Calculated properties

Calculations on Ti at the Σ9 (221)[1-10] symmetric tilt grain boundary in fcc Ir (sitting substitutionally on Ir positions, solute excess counted as 4.51 solute atoms per nm²) with LAK + Landauer transport (remark: the same calculation in r2SCAN missed its lab check on pure metals' clean boundaries; may not be converged) yield an increase in resistance-area product over the clean boundary of 0.298 fΩ m², an area-normalized resistance of 0.973 fΩ m², a mean electron reflectance of 65.2 % and an areal Landauer conductance of 0.6701 ×10¹⁵ S/m².
Calculations on W substituting for Cu at the (112)[1-10] symmetric tilt grain boundary in θ-CuAl2 (1.21 solute atoms per nm²) with LAK + Landauer transport (remark: the same calculation in r2SCAN missed its lab check on pure metals' clean boundaries; may include another fault beside the boundary; a lower structure may exist; may not be converged) yield an increase in resistance-area product over the clean boundary of 0.327 fΩ m², an area-normalized resistance of 0.939 fΩ m², a mean electron reflectance of 47.8 % and an areal Landauer conductance of 0.5088 ×10¹⁵ S/m².